Simulation summary

| Compound | Space group | Method | Result |
|---|---|---|---|
| Cu4P3Se4 | No. 2 | r2SCAN meta-GGA | Cu a-axis RMS displacement at 298 K 0.163 Å; u_rms(Cu) along b at 298 K 0.140 Å; root-mean-square displacement of copper along the c axis at 298 K 0.154 Å; P a-axis RMS displacement at 298 K 0.090 Å; u_rms(P) along b at 298 K 0.095 Å; root-mean-square displacement of phosphorus along the c axis at 298 K 0.097 Å |
| ZnMn2F6 | No. 136 | r2SCAN+U | root-mean-square displacement of zinc along the c axis at 298 K 0.080 Å; 298 K rms displacement ⟨u_⊥c²⟩^(1/2) of zinc atoms 0.094 Å; root-mean-square displacement of manganese along the c axis at 298 K 0.083 Å; 298 K rms displacement ⟨u_⊥c²⟩^(1/2) of manganese atoms 0.098 Å; root-mean-square displacement of fluorine along the c axis at 298 K 0.101 Å; 298 K rms displacement ⟨u_⊥c²⟩^(1/2) of fluorine atoms 0.125 Å |
| AgGaSeS | No. 24 | r2SCAN meta-GGA | Ag a-axis RMS displacement at 298 K 0.205 Å; u_rms(Ag) along b at 298 K 0.158 Å; root-mean-square displacement of silver along the c axis at 298 K 0.184 Å; Ga a-axis RMS displacement at 298 K 0.112 Å; u_rms(Ga) along b at 298 K 0.111 Å; root-mean-square displacement of gallium along the c axis at 298 K 0.111 Å |
| Sn3O4 (tritin tetraoxide) | No. 55 | r2SCAN meta-GGA | Sn a-axis RMS displacement at 298 K 0.107 Å; u_rms(Sn) along b at 298 K 0.090 Å; root-mean-square displacement of tin along the c axis at 298 K 0.083 Å; O a-axis RMS displacement at 298 K 0.110 Å; u_rms(O) along b at 298 K 0.105 Å; root-mean-square displacement of oxygen along the c axis at 298 K 0.086 Å |
| MgZnMnO4 | Imma | r2SCAN+U | Mg a-axis RMS displacement at 298 K 0.068 Å; u_rms(Mg) along b at 298 K 0.066 Å; root-mean-square displacement of magnesium along the c axis at 298 K 0.070 Å; Zn a-axis RMS displacement at 298 K 0.066 Å; u_rms(Zn) along b at 298 K 0.082 Å; root-mean-square displacement of zinc along the c axis at 298 K 0.069 Å |
| Cu2CdSiSe4 | No. 121 | r2SCAN meta-GGA | root-mean-square displacement of copper along the c axis at 298 K 0.142 Å; 298 K rms displacement ⟨u_⊥c²⟩^(1/2) of copper atoms 0.134 Å; root-mean-square displacement of cadmium along the c axis at 298 K 0.140 Å; 298 K rms displacement ⟨u_⊥c²⟩^(1/2) of cadmium atoms 0.125 Å; root-mean-square displacement of silicon along the c axis at 298 K 0.091 Å; 298 K rms displacement ⟨u_⊥c²⟩^(1/2) of silicon atoms 0.092 Å |
| TbPS | No. 62 | r2SCAN meta-GGA | Tb a-axis RMS displacement at 298 K 0.070 Å; u_rms(Tb) along b at 298 K 0.068 Å; root-mean-square displacement of terbium along the c axis at 298 K 0.079 Å; P a-axis RMS displacement at 298 K 0.083 Å; u_rms(P) along b at 298 K 0.081 Å; root-mean-square displacement of phosphorus along the c axis at 298 K 0.081 Å |
| CaBiGaB2O7 | No. 35 | r2SCAN meta-GGA | Ca a-axis RMS displacement at 298 K 0.083 Å; u_rms(Ca) along b at 298 K 0.072 Å; root-mean-square displacement of calcium along the c axis at 298 K 0.078 Å; Bi a-axis RMS displacement at 298 K 0.081 Å; u_rms(Bi) along b at 298 K 0.082 Å; root-mean-square displacement of bismuth along the c axis at 298 K 0.084 Å |
| LiAlSe2 (lithium aluminum diselenide) | No. 33 | r2SCAN meta-GGA | Se a-axis RMS displacement at 298 K 0.115 Å; u_rms(Se) along b at 298 K 0.110 Å; root-mean-square displacement of selenium along the c axis at 298 K 0.111 Å |
| Cs2Ti(IO3)6 | No. 148 | r2SCAN meta-GGA | root-mean-square displacement of cesium along the c axis at 298 K 0.121 Å; 298 K rms displacement ⟨u_⊥c²⟩^(1/2) of cesium atoms 0.132 Å; root-mean-square displacement of titanium along the c axis at 298 K 0.105 Å; 298 K rms displacement ⟨u_⊥c²⟩^(1/2) of titanium atoms 0.100 Å; root-mean-square displacement of iodine along the c axis at 298 K 0.106 Å; 298 K rms displacement ⟨u_⊥c²⟩^(1/2) of iodine atoms 0.102 Å |
| ScAlO3 (scandium orthoaluminate) | No. 11 | r2SCAN meta-GGA | Sc a-axis RMS displacement at 298 K 0.065 Å; u_rms(Sc) along b at 298 K 0.059 Å; root-mean-square displacement of scandium along the c axis at 298 K 0.063 Å; Al a-axis RMS displacement at 298 K 0.060 Å; u_rms(Al) along b at 298 K 0.059 Å; root-mean-square displacement of aluminum along the c axis at 298 K 0.062 Å |
| SiSeS | No. 14 | r2SCAN+rVV10 | S a-axis RMS displacement at 298 K 0.156 Å; u_rms(S) along b at 298 K 0.148 Å; root-mean-square displacement of sulfur along the c axis at 298 K 0.148 Å |